First-principles data

| Compound | Symmetry | Method | Remark | Mixing enthalpy with respect to P-62m Ti3Cu2In3 and P-62m Ti3Cu2Pb3 [meV/atom] |
|---|---|---|---|---|
| orthorhombic Ti6Cu4In3Pb3 | #38 | PET-OMat-S (machine-learned potential) | doubtful: the cell and its end members may not have kept one structure | 1.355 |